At the r2SCAN+rVV10 level, SnSr2Ge in #38 shows a crystal density of 4.85 g/cm3, an energy relative to competing phases of 17 meV atom⁻¹, a crystal binding energy relative to isolated atoms of 3.62 eV/atom and a N(E_F) of 0.32 per eV per atom. According to r²SCAN, Cu5Co13Y6 in #38 has a crystal density of 7.54 g/cm3, an energy relative to competing phases of 33 meV atom⁻¹, a crystal binding energy relative to isolated atoms of 4.52 eV/atom and a N(E_F) of 0.49 per eV per atom. At the r²SCAN level, La2YRhO6 in P21 shows a crystal density of 6.79 g/cm3, an energy relative to competing phases of 32 meV atom⁻¹ and a crystal binding energy relative to isolated atoms of 6.50 eV/atom. According to r²SCAN, GeMoO4 in #14 has a crystal density of 6.35 g/cm3, an energy relative to competing phases of 21 meV atom⁻¹ and a crystal binding energy relative to isolated atoms of 5.42 eV/atom. According to r²SCAN, IrHfBa2O6 in #194 has a crystal density of 8.55 g/cm3, an energy relative to competing phases of 9 meV atom⁻¹, a crystal binding energy relative to isolated atoms of 6.21 eV/atom and a N(E_F) of 0.21 per eV per atom. At the r2SCAN+rVV10 level, NbRuWTe6 in Pmn21 shows a crystal density of 8.15 g/cm3, an energy relative to competing phases of 55 meV atom⁻¹, a crystal binding energy relative to isolated atoms of 4.40 eV/atom and a N(E_F) of 0.38 per eV per atom. According to r2SCAN+rVV10, chromium monocarbide in #194 has a crystal density of 6.18 g/cm3, a crystal binding energy relative to isolated atoms of 5.70 eV/atom and a N(E_F) of 0.31 per eV per atom. At the r2SCAN+rVV10 level, Fe3Mn4Sb3 in #38 shows a crystal density of 7.37 g/cm3, an energy relative to competing phases of 73 meV atom⁻¹, a crystal binding energy relative to isolated atoms of 3.78 eV/atom and a N(E_F) of 0.51 per eV per atom. At the r²SCAN level, NiLaO2 in #123 shows a crystal density of 7.26 g/cm3, an energy relative to competing phases of 145 meV atom⁻¹, a crystal binding energy relative to isolated atoms of 6.02 eV/atom and a N(E_F) of 0.10 per eV per atom. According to r²SCAN, Au4Ag2Ra in #31 has a crystal density of 13.03 g/cm3, an energy relative to competing phases of 34 meV atom⁻¹, a crystal binding energy relative to isolated atoms of 3.32 eV/atom and a N(E_F) of 0.28 per eV per atom. At the r²SCAN level, Be4P2S in #119 shows a crystal density of 2.29 g/cm3, an energy relative to competing phases of 12 meV atom⁻¹ and a crystal binding energy relative to isolated atoms of 4.13 eV/atom. According to r²SCAN, BaSrZrO4 in P-421m has a crystal density of 5.56 g/cm3, an energy relative to competing phases of 31 meV atom⁻¹ and a crystal binding energy relative to isolated atoms of 6.37 eV/atom. According to r²SCAN, Be8Fe4Zr in #139 has a crystal density of 4.96 g/cm3, a crystal binding energy relative to isolated atoms of 4.40 eV/atom and a N(E_F) of 0.346 per eV per atom. At the r²SCAN level, Mo3VLi2N6 in #193 shows a crystal density of 6.64 g/cm3, an energy relative to competing phases of -70 meV atom⁻¹, a crystal binding energy relative to isolated atoms of 5.40 eV/atom and a N(E_F) of 0.05 per eV per atom. At the r²SCAN level, Zn2Y2O5 in #7 shows a crystal density of 5.42 g/cm3, an energy relative to competing phases of 77 meV atom⁻¹ and a crystal binding energy relative to isolated atoms of 5.62 eV/atom. At the r2SCAN+D4 level, GeSb4Se4 in #164 shows a crystal density of 5.79 g/cm3 and a N(E_F) of 0.008 per eV per atom. At the r²SCAN level, CoGaAl in R3m shows a crystal density of 5.95 g/cm3, an energy relative to competing phases of 101 meV atom⁻¹, a crystal binding energy relative to isolated atoms of 3.98 eV/atom and a N(E_F) of 0.30 per eV per atom. According to r2SCAN+rVV10, Bi2GeS5 in #15 has a crystal density of 5.34 g/cm3, an energy relative to competing phases of 53 meV atom⁻¹ and a crystal binding energy relative to isolated atoms of 3.45 eV/atom. At the r²SCAN level, Te2S3 in P3221 shows a crystal density of 3.85 g/cm3, an energy relative to competing phases of 44 meV atom⁻¹ and a crystal binding energy relative to isolated atoms of 2.64 eV/atom. According to r²SCAN, Zr2AlNi2N5 in #12 has a crystal density of 5.82 g/cm3, an energy relative to competing phases of 76 meV atom⁻¹ and a crystal binding energy relative to isolated atoms of 5.92 eV/atom. According to rev-vdW-DF2, nitrogen(IV) oxide in #2 has a crystal density of 2.07 g/cm3 and an energy relative to competing phases of 116 meV atom⁻¹. In the lab, NO2 (solid, Im-3) shows a density of 1.979 g/cm³ (78 K). According to r²SCAN, Sr2YSnN3 in P21/m has a crystal density of 5.28 g/cm3, an energy relative to competing phases of 68 meV atom⁻¹ and a crystal binding energy relative to isolated atoms of 4.62 eV/atom. According to GGA-PBEsol, TiCoN in #129 has a crystal density of 6.72 g/cm3 and a N(E_F) of 0.46 per eV per atom. According to r²SCAN, Mn3FeC in Pm-3m has a crystal density of 6.36 g/cm3, an energy relative to competing phases of 125 meV atom⁻¹, a crystal binding energy relative to isolated atoms of 4.33 eV/atom and a N(E_F) of 0.68 per eV per atom.